DFT results

beta-Si3N4 (P63/m), C on Si's site next to Ti on Si's site, net spin 1 μB at charge +1 and 0 μB at charge 0, in a metastable form at charge +1 by HISS (remark: such values missed their lab check) -> full width at half maximum of the emission band at 0 K for electron capture at charge +1 0.65 eV
Si (elemental silicon), pair made of a substitutional Te impurity and C in an interstitial position, spin magnetic moments of 1 and 0 μB in charge states +1 and 0, respectively by DFT (r2SCAN) (remark: such energies were too low in their lab check) -> vertical photoluminescence energy for electron capture at charge +1 0.34 eV, vertical excitation energy from the defect level to the CBM, initial charge state 0 0.50 eV, vertical PL energy, valence band hole captured by the defect at q = 0 0.27 eV, vertical photoionization energy for hole emission from charge state +1 0.43 eV
gas-phase dissociation MnCp(CO)(SMe2) → MnCp(SMe2) + CO by r2SCAN-D4//ωB97X-D3(BJ) (remark: not checked against measurements) -> bond dissociation energy at 0 K 2.13 eV
amorphous InGaZnO4 quenched at 3 K/ps, metal atom (of those within 4 Å) whose 1s level changes most at an O vacancy (charge +2) by LAK on r2SCAN geometries (remark: such values missed their lab check, which had only other elements; a learned potential made the glass; some sites include a lasting rearrangement of the glass) -> 3-site mean of the magnitude of C_Q = eQV_zz/h for In-115 bound to 6 O 226 MHz
the first transition state in the aqueous cleavage of the B-O bond of B(OH)2-OSi(OH)3 (a cluster model of borosilicate glass) by F⁻, 4 further explicit waters, etchant at 1 mol/L, associative path; at this point: B-F forms by ωB97M-V/SMD//B3LYP-D4 -> B-O WBO (bond to leaving group) 0.87, IAO charge on the central B atom 0.91 e, q_IAO(leaving O) -0.89 e, forming-bond B–F Wiberg index 0.30
gaseous Ti2(C8H14NO2)2(OiPr)6 in the saturated vapor over solid Ti2(C8H14NO2)2(OiPr)6 (C8H14NO2 has SMILES COCCN=C(C)C=C(C)[O-]), molecular crystal, P-1, Z = 1 per primitive cell, hypothetical packing taken from the Zr analogue by r2SCAN+rVV10//rev-vdW-DF2 (remark: the same calculation in rev-vdW-DF2 missed its lab check on differences between like compounds; melting and decomposition are ignored; a very soft mode may overstate the entropy and pressure) -> mole fraction x at the 1 Torr vapor-pressure temperature 1.3e-08
Al7BN8 (Cm, monoclinic), Ir on the Al site, chemically ordered alloy, 4b site, 4 N neighbors, mean bond length 1.90 Å by DD-RSH-CAM (remark: spin-orbit coupling matters here, and is left out; less sure for a partly filled d or f shell) -> (3+/2+) defect level above the top of the valence band 0.71 eV, (3+/2+) defect level below the bottom of the conduction band 5.18 eV, (2+/1+) defect level above the top of the valence band 2.18 eV, (2+/1+) defect level below the bottom of the conduction band 3.72 eV, (1+/0) defect level above the top of the valence band 2.59 eV, (1+/0) defect level below the bottom of the conduction band 3.30 eV
alpha-quartz SiO2 (P3221), Hf on Si's site next to Hf on Si's site, charge -1, spin 1/2, about C1 symmetry, nucleus: O with 1 Si at 1.58 Å and 1 Hf at 1.95 Å, 3.7 Å from the atom with the most spin by hybrid DFT (HSE06) -> p contribution to the site's PAW-sphere spin magnetisation 0.012 electrons
reaction Si(CH3)(OC(CH3)(CHC(CH3)(O)))* → acac* + SiCH3* on Pt(111), acac: acetylacetonate by optB88-vdW//rev-vdW-DF2 (remark: the same calculation in rev-vdW-DF2 missed its lab check) -> activation energy from the adsorbed reactant 0.94 eV
C2H2 + O → CHC + OH reaction with all species adsorbed on Rh(100) by r2SCAN+rVV10//rev-vdW-DF2 (remark: the same calculation in rev-vdW-DF2 missed its lab check) -> ΔE‡ from the separately adsorbed reactants 1.37 eV
amorphous 2:1:3 indium-gallium-zinc oxide, O atom (bonded to 3 In and 1 Zn at 2.12 to 2.25 Å), undefected host, quenched structure no. 6 by LAK on r2SCAN geometries (remark: such values missed their lab check; a learned potential made the glass) -> ¹⁷O NMR quadrupolar coupling parameter C_Q -2.14 MHz
antipolar orthorhombic Pbca ZrO2 with a gallium cation fraction of 12.5% and a compensating oxygen-vacancy concentration of 3.12% of O sites, epitaxially strained to the (111) plane of the polar phase at 0% biaxial strain, in its own lowest-energy orientation, single Zr28Ga4O62 SQS by DFT-PBEsol (remark: not checked against measurements) -> smallest of the three pseudocubic lattice parameters 5.014 Å, intermediate pseudocubic lattice constant 5.063 Å, longest pseudocubic axis 5.232 Å
H-terminated Ge(110) (one H per surface Ge atom), etch step (*Ge)(*GeH)2Ge• + Cl2(g) → (*Ge)(*GeH)2GeCl + Cl(g) (the dangling bond taking Cl from Cl2), in-plane cell area of 1.36 nm² by r2SCAN+rVV10 (remark: other bonds change too; without the halogen atom's spin-orbit coupling) -> vibrational zero-point energy of the separated products relative to that of the separated reactants 0.00 eV
bare rutile SnO2(110), ordered monolayer of the phosphonic acid C12H11O3P (R-PO(OH)2 → RPO3H* + H*, R = biphenyl-4-yl, H* on a surface anion), 4.66 × 10¹⁴ molecules/cm², 2 per cell by BEEF-vdW on rev-vdW-DF2 geometries (remark: not checked against measurements; sensitive to the slab's thickness; not every molecule is bonded to the surface; protons moved, so the layer isn't quite the equation's product) -> per-molecule reaction energy ΔEr (from the uncoated surface and gaseous reactant, ΔEr < 0 favorable) -2.35 eV
uncovered (110) face of molybdenum, band of the symmetric Mo-C stretch of C bonded to two C and two Mo (mixed with the symmetric Mo-C stretch of CH bonded to two C and two Mo; skeletal bend at CH bonded to two C and two Mo; one mode per cell) at the reacting site after the step C5H5* → C5H4* + H* (earlier: Cp is adsorbed alone), simulation cell of 1.1 nm² by r2SCAN+rVV10 (remark: not checked against measurements; the product may have lower forms) -> infrared band strength per cell for out-of-plane polarisation 0.5 km/mol
perovskite (BaZrO3)_8 cell with La occupying 2 of the Ba positions and 1 more left vacant, unstressed, most stable arrangement identified, Pm space group by DFT-PBEsol (remark: not checked against measurements) -> lowest Γ-point optical phonon frequency (39-atom cell, no LO-TO splitting) 48 cm-1, highest Γ-point optical phonon frequency (39-atom cell, without LO-TO splitting) 784 cm-1
free-standing θ-Al2O3(-201) slab (C2/m) with 6 cation layers, indexed using lattice parameters 11.8, 2.9 and 5.6 Å, 2×1 simulation cell, 4 H2O per 41 Å² added to each of the two surfaces by r2SCAN on r2SCAN+rVV10 geometries (remark: the same calculation in r2SCAN+rVV10 missed its lab check) -> γ_surf (mean of both faces, relative to the crystal and free H2O at 0 K) -0.83 J/m², ΔE_ads per H2O vs. the bare slab (exothermic if negative) -1.445 eV
Au diffusion along the coincidence interface of Rh(111) with Ti-terminated TiN(111), matched at 16:13 surface cells, rotated by 13.9°, TiN strained by -0.4% and -0.4% by DFT-PBEsol (remark: the same calculation in r2SCAN missed its lab check; an idealized interface; metastable, as the host can rebuild around the defect) -> activation energy Q for diffusion parallel to [-101], incl. any defect formation 3.40 eV, activation energy Q for diffusion parallel to [1-21], incl. any defect formation 3.40 eV, activation energy in the easiest direction minus the bulk value -0.40 eV, activation energy in the easiest direction minus the bulk value, plus the segregation energy -0.68 eV
an O vacancy near the interface of amorphous Al2O3 on SnO(001), 0.8 Å into the amorphous Al2O3 from interface 2, at a site bonded to 2 Al by TASK (remark: one site in one model; one charge is only metastable; includes a wider rearrangement of the stack; not converged with the cell's size; a lower structure may be missing; the same calculation in HSE06 missed its lab check) -> thermodynamic charge-state transition energy (+2/0) from the valence band top of SnO -0.04 eV
fluorinated monoclinic HfO2(-111), with 18.3 F per nm², surface Hf atom (bonded to 4 F and O, and to 2 O of the adsorbate; 0.3 Å above the adsorbate-free surface's top heavy atom) beside intact adsorbed Si(OEt)4, coverage 0.76 per nm² by r2SCAN+rVV10 (remark: the surface is metastable, as it has a lower form; a bond of the surface opens) -> length of the shortest hafnium–fluorine bond 1.90 Å, maximum Hf–F bond length 2.17 Å, internuclear distance of the hafnium-oxygen bond 2.16 Å, shortest surface–adsorbate Hf–O distance 2.26 Å, longest surface–adsorbate Hf–O bond 2.28 Å
a parallel bilayer of CdI2-type ZnBr2 on PtSe2 midway between AbC AbC and AbC BcA stacking, sites lettered from the bottom, anions in capitals, strained to a common lattice by rev-vdW-DF2 (remark: not checked against measurements; sensitive to the choice of valence shells) -> total energy relative to the AbC AbC-stacked bilayer 13.85 meV per unit cell, interlayer spacing d (between the facing atomic planes) 3.262 Å
luzonite-type Ga3AlAs4, Pt on the Ga site, alloy with ordered site occupancies by hybrid DFT (HSE06) (remark: spin-orbit coupling matters here, and is left out; less sure for a partly filled d or f shell) -> (1+/0) defect level above the top of the valence band 0.29 eV, (1+/0) defect level below the bottom of the conduction band 1.38 eV, (0/1-) defect level above the top of the valence band 0.80 eV, (0/1-) defect level below the bottom of the conduction band 0.87 eV, (1-/2-) defect level above the top of the valence band 1.30 eV, (1-/2-) defect level below the bottom of the conduction band 0.38 eV
aqueous Si–Ge oxidation reaction between H2O2 and the SiF3–Ge(SiH3)3 molecular cluster model of SiGe, 3 more waters included explicitly, 1 mol dm⁻³ etchant, oxidation proceeds stepwise by LC-ωPBE-D3(BJ)/SMD//B3LYP-D4 (remark: this method missed its lab check) -> ΔGRC relative to isolated reactants (T = 25 °C) 33.9 kJ/mol, relative Gibbs energy of TS1 (Si-O bond forming and H transfer, 25 °C, separated reactants taken as zero) 29.7 kJ/mol, ΔG of the adduct intermediate with respect to the separate reactants at 25 °C 27.5 kJ/mol, G(TS2) − G(separated reactants) at 25 °C (TS2: Ge–O formation, Si–Ge and O–O cleavage, H transfer) 74.1 kJ/mol, ΔG of the product complex vs. separated reactants (25 °C) -423.9 kJ/mol
O_2Ge≡Si• center near the SiO2/Ge(001) interface, 1.1 Å into the amorphous SiO2 from interface 2, total charge 0, reaction: Si• + H2 → Si-H + H by RPBE (remark: one path at one site in one model; the bonds that change differ from those named; the released atom ends up bonded, not free; an end point may not be fully relaxed; the same calculation in HSE06 missed its lab check) -> energy at the top of the minimum-energy path relative to the unreacted neutral dangling bond and isolated H2 1.44 eV, energy change from the isolated neutral dangling bond and gaseous H2 to the final state 0.03 eV
clean MgO(100) surface, C atom (bonded to O and 2 C, and to O of the surface) of intact adsorbed hexafluoroacetylacetone (enol), surface concentration Γ = 0.71 nm⁻² by r2SCAN on r2SCAN+rVV10 geometries (remark: at best metastable, as a reacted form is lower; a bond of the surface opens) -> Bader charge on C in the ground state 1.09 e, Bader charge of C with the core hole (hole charge included) -0.05 e, number of electrons gained by the adsorbate on core-hole formation from Bader analysis, which overestimates the charge transfer 0.56
Zr–O bond cleavage in Zr(OH)F2-OZr(OH)3 (a cluster model of ZrO2) by HF2⁻ in aqueous solution, 3 extra explicit H2O, [etchant] = 1 M, incoming ligand coordinates to the metal first by r2SCAN-D4/SMD//B3LYP-D4 (remark: this method missed its lab check; the change with temperature is unreliable; the metal has fewer neighbors than in many solids, so may react far more easily than its film; the metal may hold too few waters; ωB97M-V's barriers on metals are below measured ones; forms with a further bridge, which can be much lower, were left out) -> log10 of the per-bond transition state theory rate in s⁻¹ at 80 °C in 1 M etchant 6.6
initial complex formed between WO(OH)3Cl and H2O in the gas phase before protolytic cleavage to WO(OH)4 and HCl, spin singlet by ωB97M-V//ωB97X-D3(BJ) (remark: not checked against measurements) -> H − H(separated reactants) at 298 K -55.4 kJ/mol
diamond (Fd-3m) with Sn on 1.56% of the C sites (2.8×10²¹ cm⁻³), periodic array of neutral dopants, at the undoped r2SCAN lattice, no spin-orbit coupling by DFT (r2SCAN) (remark: the same calculation in HSE06 missed its lab check; other states lie between the host-like edges) -> calculated bandgap shift upon doping, measured between the host-like band edges -0.568 eV
amorphous In-Ga-Zn oxide (In:Ga:Zn = 1:1:2), O atom (bonded to 1 In, 1 Ga and 1 Zn; 2.98 Å from the defect) at an O vacancy with one H 2.1 Å away (charge -1; as H on metal; the missing O was bonded to 1 Ga and 3 Zn; the metals nearest to the vacant site are Ga at 1.5 Å, Zn at 1.7 Å, Zn at 1.8 Å, Zn at 2.0 Å and Zn at 3.3 Å) by DFT (r2SCAN) (remark: not checked against measurements; a learned potential made the glass; it may ionize in a larger cell; metals trap two of the electrons, and in HSE06 such forms are almost never as stable as charge +1; without the cell's charged background, about 0.2 eV higher per unit of positive charge; with the core hole its sign may differ) -> initial-state O 1s core-level binding energy shift relative to the O average in the defect-free film -0.11 eV, initial-state oxygen 1s core-electron binding energy minus that of the same atom without the defect -0.02 eV
WC (tungsten monocarbide) (P-6m2, hexagonal), vacancy-assisted Rh migration, substitutional on the W site, paired with V_W by optB86b-vdW on r2SCAN geometries (remark: not checked against measurements; activation energies built on it missed their lab check) -> activation energy for migration within the (001) plane 3.96 eV, upper limit on the migration energy for diffusion in all three dimensions 4.25 eV, peak energy of the highest impurity–vacancy exchange step, measured from the most strongly bound impurity–vacancy pair 3.70 eV
TaN (P-62m), interstitial Ar, most stable site, Ar next to 4 Ta and 6 N, Ar taken from Ar gas by RPBE on rescaled r2SCAN geometries (remark: not checked against measurements; the small cell strains the interstitial, raising its energy) -> heat of solution without zero-point correction 13.31 eV, solution energy including r2SCAN zero-point energy 13.38 eV
gas-phase silylation Pt(MeCp)(CH3)3 + Si2Cl6 → Pt(SiCl3)(MeCp)(CH3)2 + SiCl3CH3 by ωB97M-V//ωB97X-D3(BJ) (remark: not checked against measurements) -> enthalpy change from reactants to products at 298 K -182.5 kJ/mol, ΔG of reaction at 100 °C and 1 bar -181.8 kJ/mol, ΔG of reaction at 200 °C and 1 bar -182.3 kJ/mol, ΔG of reaction at 300 °C and 1 bar -183.0 kJ/mol, ΔG of reaction at 400 °C and 1 bar -183.9 kJ/mol